With LC-ωPBE-D3(BJ)/SMD//B3LYP-D4, we obtain for Si-H bond breaking in Si(OH)F$_{2}$-H (etch species: HF$_{2}$⁻, solvent: water) (explicit solvation by 3 further H2O, 1 mol dm⁻³ etchant, by an associative mechanism) (remark: this method missed its lab check) a Gibbs free energy of the reactant complex relative to the separated reactants at 25 °C of 17.1 kJ mol⁻¹, a Gibbs energy change from the separated reactants to the first intermediate (adduct) at 25 °C of -3.9 kJ mol⁻¹, a Gibbs free energy of TS2 (Si–F bond formation with H transfer) relative to the separated reactants at 25 °C of 36.0 kJ mol⁻¹, a G(INT2, adduct) − G(separated reactants) at 25 °C of 32.8 kJ mol⁻¹, a Gibbs energy of the third transition state relative to the separated reactants (Si-H breaks and H transfer, 25 °C) of 46.5 kJ/mol and a Gibbs free energy of the product complex relative to the separated reactants at 25 °C of -100.0 kJ mol⁻¹.

Calculations on the band of the bend of OH bonded to Si (the lower in wavenumber of 2 such; one mode per cell) at the reacting site before the step O-H* + Si(nPr)(OMe)3 → O-Si(nPr)(OMe)2* + MeOH on α-cristobalite SiO2(101) with 4.9 single silanols per nm² (1.6 nm² cell) with DFT (PBEsol) (remark: such values missed their lab check in r2SCAN+rVV10) yield a harmonic wavenumber of 923 cm-1.

Calculations on the Si(NH₂)₃-NHSi(OH)₃ + H₃PO₄ reaction in water (Si–N bond breaking, silicon nitride cluster model) (3 further explicit waters, etchant at 1 mol/L, associative path) with r²SCAN-D4/SMD//B3LYP-D4 (remark: this method missed its lab check; probably overstates the barrier, as another protonated group would leave first; ωB97M-V's Si-N barriers are far below those from measured etch rates) yield a largest free energy barrier at 25 °C measured from the reactants or any preceding minimum of 45.9 kJ mol⁻¹ and a base-10 logarithm of the per-bond Eyring rate in s⁻¹ at 25 °C and an etchant concentration of 1 mol L⁻¹ of 4.8.

Calculations on Ga on Zn's site in Zn2SnO4 (space group P4122) (on the 4a site with 6 O neighbours at a mean 2.13 Å) with DFT (r2SCAN) yield a d$_{min}$(Ga–O), q = +1 of 1.96 Å and a Ga off-site displacement, q = +1 of 0.05 Å.